PBEsol on r2SCAN+rVV10 geometries gives a shorted PbTiO$_3$-based FeCAP (P4mm phase, (001) orientation) with Au(001) electrodes (17 cation planes thick, PbO-terminated, fcc Au electrodes strained to the film, abrupt single-domain model) (remark: not checked against measurements; the electrode is strained by up to 5.7%) an E$_⊥$ in the film (normal to the film plane, negative if opposing P) of -3.1 MV/cm.

r2SCAN gives Br trapped at a vacancy of Si in RhSi (Pnma) (Br next to 6 Rh and 4 Si) a q$_{Bader}$(Br) of -0.26 e and a Br Bader volume of 16.6 Å3.

rev-vdW-DF2 on r2SCAN+rVV10 geometries gives the reaction Si-O + NH3 → Si-NH2 + H-O of one molecule with one Si-O bond in Y$_2$Si$_2$O$_7$ in the amorphous state (average of 3 typical bonds) (remark: the same calculation in r2SCAN+rVV10 missed its lab check on reaction energies; a learned potential made the glass; the search is unsure in glasses with a metal; at some sites it includes a lasting rearrangement of the glass) a ΔE$_{rxn}$ (vs. free molecule + empty glass, negative = favourable) of 1.42 eV.

HSE06 (partly with r2SCAN force constants) + T-matrix gives Mo at the B position (Mo$_{B}$) in cubic BN (F$\bar{4}$3m) (+1 charge state with 2 unpaired e⁻) (remark: not checked against measurements; the defect's scattering is probably a little low; a charged defect's resonance can depend on the cell's size; leaves out scattering by the defect's spin or reorientation; from a small supercell, whose images affect the defect strongly) a minimum resonant phonon-scattering frequency, sharp or broad, from the phase shifts δ(ω) of 4.5 THz.

CCSD(T)//ωB97X-D3(BJ) gives the gas-phase dissociation Ta(vinyl)Cl4 → Ta(vinyl)Cl3 + Cl (remark: not checked against measurements) a bond dissociation energy at 0 K of 3.76 eV.

RPBE//rev-vdW-DF2 gives the elementary step SiCl$_2$N(CH$_3$)$_2$* → SiClN(CH$_3$)$_2$* + Cl* at the Si/Ti-terminated (0001) surface of Ti$_5$Si$_3$ (remark: the program warned about an electronic state; the barrier may be too low, as DFT didn't follow the whole path) an activation barrier relative to the adsorbed reactant of 0.84 eV.

one-shot HSE06 on r2SCAN+rVV10 orbitals and geometries predicts that a slab model of the orthorhombic Pbcn HfO$_2$ (010) surface (free-standing, 6 cation layers) (indexed with a = 4.9 Å, b = 5.7 Å, c = 5.2 Å, coverage of 2 H$_2$O per 25 Å² on each surface) (remark: not checked against measurements; it may have no barrier to the lower form; sensitive to the arrangement of H; only metastable) has a ΔIP vs. bare film (bulk VBM reference, mean of both surfaces) of -1.09 eV.

r2SCAN predicts that an O atom (bonded to 3 Ga; 2.83 Å from the defect) at an O vacancy holding two H (charge +2; as one H on metal and a hydroxyl; the missing O was bonded to 3 Ga; nearest metals Ga at 2.0 Å, Ga at 2.1 Å, Ga at 2.3 Å, Ga at 2.8 Å and Ga at 3.1 Å) in amorphous In-Ga oxide (In:Ga = 1:2) (remark: not checked against measurements; a learned potential made the glass; without the cell's charged background, about 0.2 eV higher per unit of positive charge; with the core hole its sign may differ) has a ΔE$_B$(O 1s, initial state) with respect to the pristine-film O average of 0.49 eV and a defect-induced initial-state shift in the O 1s binding energy of the same atom of 0.16 eV.